{"formula": "ClF3", "sg": "Cmc21", "xc": "MACE-MPA-0+D3(BJ) (machine-learned potential)", "remark": "doubtful: it relaxed to a cell whose proportions differ from the given one's by over 8%", "lowest ω_opt(Γ) (< 0 if imaginary) [cm^-1]": 51.41}
{"formula": "Ca2Cu2Ge2C", "sg": "No. 12", "xc": "DFT (LDA)", "DOS within ~0.2 eV of E_F [states/eV per atom]": 0.460}
{"formula": "zincblende manganese mononitride", "xc": "RPA@r²SCAN", "E_form [eV/atom]": -0.18}
{"formula": "Ti6SeO5", "sg": "P-62m", "case": "-2% biaxial strain in the (10-10) plane", "xc": "CHGNet 0.3.0 (machine-learned potential)", "atomic volume [Å³/atom]": 10.9}
{"formula": "RbTlPdF3Br", "sg": "Pm", "xc": "SevenNet-l3i5 (machine-learned potential)", "E_form [eV/atom]": -1.67}
{"formula": "MgCd2CuO4", "sg": "No. 160", "xc": "DFT-PBEsol", "DOS within ~0.2 eV of E_F [states/eV per atom]": 0.423, "spin polarisation near the Fermi level [%]": -50.94, "largest on-site spin moment [Bohr magnetons]": 0.382}
{"formula": "Rb3ClBr2", "sg": "No. 164", "xc": "DFT-r2SCAN", "lowest ω_opt(Γ) (< 0 if imaginary) [cm^-1]": 48.55}
{"formula": "InGaBP3", "sg": "No. 186", "case": "-3% biaxial strain in the (0001) plane", "xc": "PET-OMAD-S (machine-learned potential)", "E_strained − E_unstrained [meV atom⁻¹]": 17.92, "half-trace of the in-plane stress tensor (compression negative) [GPa]": -5.307}
{"formula": "RbNa2BN2", "sg": "No. 139", "xc": "DFT-PBEsol", "elastic stiffness c13 [GPa]": 33.21, "elastic stiffness c33 [GPa]": 67.35, "elastic stiffness c44 [GPa]": 7.94, "Poisson's ratio (Voigt–Reuss–Hill average)": 0.341, "polycrystalline P-wave velocity [km/s]": 4.700, "transverse wave speed c_T in a polycrystalline solid [km/s]": 2.307}
{"formula": "Ca3Cd2Cu2As4", "sg": "No. 164", "xc": "DFT-r2SCAN", "remark": "without LO-TO splitting", "highest Γ-point phonon frequency [cm^-1]": 241}
{"formula": "TiHg", "sg": "Pmma", "xc": "LAK", "DOS within ~0.2 eV of E_F [states/eV per atom]": 0.494, "average electron speed at the Fermi level [10⁵ m/s]": 4.122, "spin polarisation near the Fermi level [%]": 14.43, "largest on-site spin moment [Bohr magnetons]": 1.131}
{"formula": "Hf3TaN4", "sg": "P-6m2", "xc": "DFT-PBEsol", "atomic volume [Å³/atom]": 11.1}